Simulation summary

Within r2SCAN+SOC, AgCuO2 (space group C2/m) (remark: The undoped crystal's own electrons and holes change the coefficient by 10 μV/K or more up to 10²⁰ per cm³ at 300 K, up to 10²¹ at 600 K and up to 10²¹ at 900 K, and the second set's often at heavier doping and lower temperature too. Those values, of which some even have their sign reversed, hang on the overlap, and on giving electrons and holes the same relaxation time. r2SCAN can close a real gap. HSE06 gives these bands a gap of 0.83 eV) is found to have an intrinsic conductivity per relaxation time σ/τ at 300 K along the least conductive axis of 3.9 ×10¹⁸ per Ω m s, an intrinsic conductivity per relaxation time σ/τ at 600 K along the least conductive axis of 7.6 ×10¹⁸ per Ω m s and an intrinsic conductivity per relaxation time σ/τ at 900 K along the least conductive axis of 11 ×10¹⁸ per Ω m s.